* amorphous SiO2 bearing 4.1 silicon-bound CH3 groups per square nanometer, C atom (in a molecule with no bond to the surface; bonded to 3 H and N; one of 8 alike) of intact adsorbed Sn(NMe2)4, surface coverage 0.69 nm⁻²: PBEsol ΔSCF on r2SCAN+rVV10 geometries (remark: not checked against measurements; one small patch, and a learned potential made the glass) shift in C 1s binding energy from that of C bonded to 3 H and N in tetrakis(dimethylamido)tin(IV) vapour -0.60 eV
* O(2×1)/Mo(110) with threefold-hollow adsorption at θ_O = 0.5, C atom (bonded to 2 H and 2 C; one of 2 alike) of intact adsorbed (benzene)(1,3-cyclohexadiene)ruthenium, surface coverage 0.89 nm⁻²: r2SCAN ΔSCF on r2SCAN+rVV10 geometries (remark: not checked against measurements; partly dissociated, with a bond stretched by over 18%; at best metastable, as a reacted form is lower; the hole is probably overscreened in this small cell; a charge-transfer final state, so the main line may lie higher) core-level C 1s binding-energy shift (relative to C bonded to 2 H and 2 C in gaseous Ru(C6H6)(chd), after adding the adsorbate-free surface's work function) 0.31 eV, final-state (screening) part of the C 1s shift (relative to C bonded to 2 H and 2 C in gaseous Ru(C6H6)(chd), after adding the adsorbate-free surface's work function) -1.43 eV
* dimerized Si(100) (2×1) fully covered by OH/H pairs, one per dimer, with the OH groups in line along one side of the row, C atom (in C11H24N3Zr; bonded to H, 2 C and Zr; one of 5 alike) of reacted ZrCp(NMe2)3 (turned into C11H24N3Zr (with H from the slab, on O)), surface coverage 0.85 nm⁻²: r2SCAN ΔSCF on r2SCAN+rVV10 geometries (remark: not checked against measurements; other products may be lower) core-level C 1s binding-energy shift (relative to C bonded to H, 2 C and Zr in gaseous ZrCp(NMe2)3) -0.36 eV, initial-state part of the C 1s shift (relative to C bonded to H, 2 C and Zr in gaseous ZrCp(NMe2)3) 0.67 eV, final-state (screening) part of the C 1s shift (relative to C bonded to H, 2 C and Zr in gaseous ZrCp(NMe2)3) -1.03 eV
* amorphous HfO2 with 6.7 OH per nm², C atom (bonded to 3 H and O) of intact adsorbed MeOH, coverage 0.84 per nm²: r2SCAN ΔSCF on r2SCAN+rVV10 geometries (remark: not checked against measurements; one small patch, and a learned potential made the glass) C 1s XPS chemical shift from C bound to 3 H and one O in gaseous methanol -1.25 eV, initial-state part of the C 1s shift (relative to C bonded to 3 H and O in gaseous MeOH) 0.26 eV, final-state (screening) part of the C 1s shift (relative to C bonded to 3 H and O in gaseous MeOH) -1.51 eV